Computed values

* MnFe2Si in R-3m, +1.5% biaxial strain in the (11-20) plane: PBE (remark: doubtful) density of states N(E) averaged over approximately EF ± 0.4 eV 0.749 states/eV per atom, largest on-site spin moment 2.587 μ_B, E_strained − E_unstrained 6.567 meV atom⁻¹, average in-plane stress (tensile positive) 6.342 GPa
* tetragonal NiPtRu2 in P4/mmm, tetragonal, -2.4% uniaxial deformation along [100]: PET-OMat-S (machine-learned potential) average volume per atom 13.5 Å^3/atom
* rock-salt magnesium sulfide in Fm-3m, cubic: SevenNet-l3i5 (machine-learned potential) bulk modulus B 73 GPa [experimental value: bulk modulus = 78.9 GPa]
* trigonal Al3In3N2As4 in P3m1, trigonal, 1.5 GPa: optB88-vdW density of states N(E) averaged over approximately EF ± 0.4 eV 0.110 states/eV per atom
* cubic Pb2AsTaO6 in Fm-3m, cubic, cell parameters taken from Pb2ScTaO6: PBE computed band gap 0.76 eV
* trigonal Al2TaZr in P3m1, trigonal: PBE computed band gap 0.00 eV
* trigonal Re2SSe3 in P3m1, trigonal: rSCAN density of states N(E) averaged over approximately EF ± 0.2 eV 0.701 states/eV per atom
* Ba2TiSnO6 in P4/mmm, +2.4% uniaxial strain along [001]: PBE (remark: doubtful) reciprocal of the direction-averaged inverse hole effective mass 1.371 mₑ
* trigonal Mo2SSe3 in P-3m1, trigonal, P-3m1-type order, 5% pairs of dissimilar atoms: PET-OMAD-S (machine-learned potential) (remark: doubtful: it includes the strain energy of another functional's geometry) E_form -0.77 eV/atom
* tetragonal K2SnBr6 in P4/mnc, -1.2% biaxial strain in the (001) plane: PBE+D3 average volume per atom 33.4 Å^3/atom
* germanium diselenide (GeSe2), two-dimensional crystal, under an in-plane biaxial strain of +0.8%: PET-MAD-S 1.6 (machine-learned potential) (remark: without LO-TO splitting) maximum zone-center phonon frequency (no LO-TO splitting) 299 cm⁻¹
* orthorhombic Ge3SSe2 in Immm, orthorhombic: PBE GH 44.44 GPa, Young's modulus (Voigt–Reuss–Hill average) 106.7 GPa, Poisson's ratio (Voigt–Reuss–Hill average) 0.201, longitudinal sound speed in the polycrystalline material 4.790 km s⁻¹, polycrystalline shear wave velocity 2.932 km s⁻¹, elastic Debye temperature θD 344.8 K
* rhombohedral ZnCdSeTe in R3m, rhombohedral, biaxially strained by +1.2% in the (10-10) plane: AM05+U (remark: doubtful: the gap is so narrow that the bands may be crossed or inverted) computed band gap 0.05 eV
* stannite copper cadmium tin selenide in I-42m, tetragonal, +3% strain along [110], no Poisson relaxation: r²SCAN mean nearest-neighbour distance 2.496 Å, smallest first-neighbour distance of tin 2.596 Å, largest Sn–ligand distance in the first coordination shell 2.609 Å
* GaVO4 in Cmmm: PBEsol computed Eg^dir 0.365 eV
* Ba3Al3SiGe2 in R32, +4.5% biaxial strain in the (0001) plane: PBE lattice constant a 7.908 Å, c 15.11 Å, ρ_calc 4.055 g cm⁻³, mean nearest-neighbour distance 2.954 Å, smallest first-neighbour distance of silicon 2.594 Å, largest Si–ligand distance in the first coordination shell 2.594 Å